Simulation summary

We ran DFT-r2SCAN on the tetragonal V7Ga (001) surface (I4/mmm, no. 139) (2 V termination above 2 V and 2 V) and found that its work function Φ is 3.90 eV. We ran DFT-r2SCAN on the FeB-type YPt (001) surface (YPt termination above YPt) and found that its work function Φ is 3.18 eV. We ran DFT-r2SCAN on the (110) surface of L12 Ti3Al (Pm-3m) (ending in 2 Ti over TiAl) and found that its work function Φ is 3.29 eV. When the orthorhombic FeCo6Al5 (010) surface (Cmmm, no. 65) (Co2Al2 termination above FeCo2Al) is calculated with DFT-r2SCAN, the work function Φ is 4.80 eV.